A Ga atom (bonded to 4 O; 3.91 Å from the defect) at an O vacancy holding two H (charge 0; as two H on metals; the missing O was bonded to 2 In and 1 Ga; nearest metals Ga at 1.8 Å, In at 2.3 Å, In at 2.4 Å, Ga at 3.2 Å and Ga at 3.4 Å) in underdense amorphous InGaZnO4 of density 5.24 g/cm³ was studied in LAK on r2SCAN geometries (remark: such values missed their lab check; a learned potential made the glass), where its ⁷¹Ga quadrupolar coupling constant C_Q equals 14.5 MHz. Within DFT (r2SCAN), a Ga atom (bonded to 4 O; 2.84 Å from the defect) at an O vacancy holding one H (charge -1; as H on metal; the missing O was bonded to 3 Ga; nearest metals Ga at 1.1 Å, Ga at 1.6 Å, Ga at 2.5 Å, Ga at 3.1 Å and Ga at 3.4 Å) in glassy Ga2O3 (remark: such values missed their lab check; a learned potential made the glass; metals trap two of the electrons, and in HSE06 such forms are almost never as stable as charge +1) is found to have a ⁷¹Ga quadrupolar coupling constant C_Q of -19.7 MHz and an EFG asymmetry parameter η of 0.11.